Simulation summary

formula; space group; case; method; remark; result
InAl₁₁O₁₇; #194; temperature: 300; DFT-r2SCAN; -; "average lattice thermal conductivity κL at 300 K without isotope scattering (Boltzmann transport equation, r2SCAN) 6.94 W m⁻¹ K⁻¹; relative weight of four-phonon processes in the scattering of heat-conducting phonons at 300 K (r2SCAN Boltzmann transport) 11.0 %; Λ50 at 300 K (phonon BTE, r2SCAN) 18.6 nm"
Mg₅Al₆O₁₄; #51; temperature: 300; DFT-r2SCAN; -; "average lattice thermal conductivity κL at 300 K without isotope scattering (Boltzmann transport equation, r2SCAN) 24.46 W m⁻¹ K⁻¹; relative weight of four-phonon processes in the scattering of heat-conducting phonons at 300 K (r2SCAN Boltzmann transport) 4.4 %; Λ50 at 300 K (phonon BTE, r2SCAN) 35.9 nm"
W₃Se₂S₄; #164; temperature: 300; r2SCAN+D4; -; "average lattice thermal conductivity κL at 300 K without isotope scattering (Boltzmann transport equation, r2SCAN) 116.27 W m⁻¹ K⁻¹; relative weight of four-phonon processes in the scattering of heat-conducting phonons at 300 K (r2SCAN Boltzmann transport) 5.0 %; Λ50 at 300 K (phonon BTE, r2SCAN) 309.0 nm"
Pt₇AsS₁₃; #10; temperature: 300; DFT-r2SCAN; -; "average lattice thermal conductivity κL at 300 K without isotope scattering (Boltzmann transport equation, r2SCAN) 46.06 W m⁻¹ K⁻¹; relative weight of four-phonon processes in the scattering of heat-conducting phonons at 300 K (r2SCAN Boltzmann transport) 6.6 %; Λ50 at 300 K (phonon BTE, r2SCAN) 182.0 nm"
Al₃V₈(BO₃)₁₁; #155; temperature: 300; DFT-r2SCAN; without scattering by spins; average lattice thermal conductivity κL at 300 K without isotope scattering (Boltzmann transport equation, r2SCAN) 15.87 W m⁻¹ K⁻¹
Al₈Si₁₅As₉; #115; temperature: 300; DFT-r2SCAN; without scattering by electrons; average lattice thermal conductivity κL at 300 K without isotope scattering (Boltzmann transport equation, r2SCAN) 33.88 W m⁻¹ K⁻¹
Zr₂O₃S; #54; temperature: 300; DFT-r2SCAN; -; "average lattice thermal conductivity κL at 300 K without isotope scattering (Boltzmann transport equation, r2SCAN) 3.99 W m⁻¹ K⁻¹; relative weight of four-phonon processes in the scattering of heat-conducting phonons at 300 K (r2SCAN Boltzmann transport) 8.7 %; Λ50 at 300 K (phonon BTE, r2SCAN) 5.1 nm"
Mg₃VS₄; #194; -; r2SCAN+rVV10; without scattering by spins; average lattice thermal conductivity κL at 300 K without isotope scattering (Boltzmann transport equation, r2SCAN) 8.59 W m⁻¹ K⁻¹
ScAsO₃; #148; temperature: 300; r2SCAN+rVV10; -; "average lattice thermal conductivity κL at 300 K without isotope scattering (Boltzmann transport equation, r2SCAN) 15.61 W m⁻¹ K⁻¹; relative weight of four-phonon processes in the scattering of heat-conducting phonons at 300 K (r2SCAN Boltzmann transport) 3.5 %; Λ50 at 300 K (phonon BTE, r2SCAN) 77.5 nm"
HfSnO₃; #148; temperature: 300; r2SCAN+rVV10; -; "average lattice thermal conductivity κL at 300 K without isotope scattering (Boltzmann transport equation, r2SCAN) 10.15 W m⁻¹ K⁻¹; relative weight of four-phonon processes in the scattering of heat-conducting phonons at 300 K (r2SCAN Boltzmann transport) 6.0 %; Λ50 at 300 K (phonon BTE, r2SCAN) 132.0 nm"
Zn₂SiS₂; #44; temperature: 300; DFT-r2SCAN; -; "average lattice thermal conductivity κL at 300 K without isotope scattering (Boltzmann transport equation, r2SCAN) 15.75 W m⁻¹ K⁻¹; relative weight of four-phonon processes in the scattering of heat-conducting phonons at 300 K (r2SCAN Boltzmann transport) 12.8 %; Λ50 at 300 K (phonon BTE, r2SCAN) 212.8 nm"
Cs₂CdSiSe₄; #29; temperature: 300; r2SCAN+rVV10; -; "average lattice thermal conductivity κL at 300 K without isotope scattering (Boltzmann transport equation, r2SCAN) 0.33 W m⁻¹ K⁻¹; relative weight of four-phonon processes in the scattering of heat-conducting phonons at 300 K (r2SCAN Boltzmann transport) 14.6 %; Λ50 at 300 K (phonon BTE, r2SCAN) 14.8 nm"